- Nb₃Ga₂ [P4/mbm, no. 127]: r2SCAN+rVV10 net moment 0.00 μB/atom
- CaNi₃AgB [P6/mmm, no. 191]: r2SCAN+rVV10 density 6.93 g/cm³, energy above competing phases -16 meV/atom, cohesive energy 4.69 eV/atom, states at Fermi level 0.30 per eV per atom
- Mg₇In₂ [C2/m, no. 12]: r2SCAN energy of formation -0.08 eV/atom
- BaSr2V2O8 [R-3m]: r2SCAN+U energy of formation -3.06 eV/atom
- aluminium monoselenide (AlSe) [R3m, no. 160]: DD-RSH-CAM with spin-orbit coupling computed excess of the least direct gap over the band gap by DD-RSH-CAM 1.05 eV
- Li5Fe3Ti2O10 [P-1]: r2SCAN+U energy above competing phases 38 meV/atom
- Fe₆AlGe [R-3m, no. 166], (01-18) face: r2SCAN surface energy 1.90 J/m2
- EuMg₂Al₂N₄ [Cm, no. 8], Vac_N⁰ center: r2SCAN+rVV10 change of the net moment by a vacancy 1 μB